[TPSS] wurtzite cadmium(II) selenide, strained +6.75% in shear between [11-20] and [0001]: elastic strain energy = 5.230 meV atom⁻¹, τ = 0.830 GPa
[r2SCAN] Cr2Pd2AgAu3 intermetallic (No. 69): longitudinal wave velocity of the polycrystalline aggregate = 3.949 km/s, polycrystalline shear wave velocity = 1.889 km/s, Debye temperature Θ_D from the average sound velocity = 250.1 K
[BEEF-vdW] Sr2CoB2O6 (No. 12) (remark: doubtful: it includes the strain energy of another functional's geometry): formation energy from the elements = -2.4 eV atom⁻¹
[PET-OMAD-S (machine-learned potential)] In2Ga5PSb6 (No. 160): stiffness matrix element C44 = 21.01 GPa, ν_VRH = 0.291, Vickers hardness H_V from an empirical formula = 3.471 GPa, longitudinal wave velocity of the polycrystalline aggregate = 3.770 km/s, polycrystalline shear wave velocity = 2.045 km/s, Debye temperature Θ_D from the average sound velocity = 221.3 K
[HSE06+D3(BJ)] niobium molybdenum selenide NbMoSe4 (No. 38) (remark: doubtful: it includes the strain energy of another functional's geometry): ΔE vs. Pmmn order = 3.029 meV atom⁻¹
[r2SCAN] strontium calcium platinum antimonide SrCaPt4Sb4 (No. 99), (001) plane strained biaxially by +4.5%, remaining dimensions unchanged: mean nearest-neighbour distance = 2.875 Å, shortest bond length from Sb to its first coordination sphere = 2.694 Å, largest Sb–ligand distance in the first coordination shell = 2.785 Å
[HSE06] Sr2NCl (Fd-3m): theoretical min. direct gap = 2.354 eV
[r²SCAN+D3(BJ)] Al7P5Sb2 (No. 160): conduction-band effective mass = 0.34 m0
[PBEsol] Fe3CoPt4 intermetallic (No. 123): electronic density of states near the Fermi level (within about 0.2 eV) = 0.785 states/eV per atom, spin polarization around the Fermi energy = -47.22 %, maximum site-projected spin moment = 2.840 μ_B
[HSE06] HgMg4SSe4 (No. 160): theoretical min. direct gap = 1.751 eV
[r2SCAN] Ti2TaNbCo2Al10 (No. 139): B_0 = 139 GPa
[HISS] Pb4H6Cl10Si4 (P-1), at 4.5 GPa: theoretical band gap = 2.5 eV
[HSE06] PdFeOTe (No. 59), up-down-up-down spin configuration: theoretical band gap = 0.0 eV
[LDA] In3AsS3 (No. 8) (remark: doubtful: the gap is so narrow that the bands may be crossed or inverted): theoretical min. direct gap = 0.149 eV
[HSE06] chalcopyrite copper gallium ditelluride, ε_[100] = +1.5%, uniaxial: conduction-band effective mass = 0.10 m0
[r2SCAN] cubic BaTiO3 (Pm-3m), -0.8% biaxial strain in the (001) plane: theoretical min. direct gap = 2.303 eV [experimental value: unstrained BaTiO3 (Pm-3m): band gap = 3.41 eV (thermal gap from high-temperature equilibrium conductivity (above 600 C), conductivity minimum vs PO2)]